wurtzite GaAs by GFN1-xTB (tight binding) -> lowest zone-centre optic mode frequency (negative when imaginary) 46.31 1/cm
orthorhombic Ti₂GaAl (space group Cmmm), uniaxially strained by -0.75% along [010] by PET-OMat-S (machine-learned potential) -> lowest zone-centre optic mode frequency (negative when imaginary) 121.7 1/cm
orthorhombic SiSe2 (space group Ibam), -1.5% biaxial strain in the (001) plane by CHGNet 0.3.0+D3(BJ) (machine-learned potential) -> lowest zone-centre optic mode frequency (negative when imaginary) 46.42 1/cm
orthorhombic AgCuO (space group Cmme), uniaxially strained by +1.2% along [001] by PBE -> lowest zone-centre optic mode frequency (negative when imaginary) 28.38 1/cm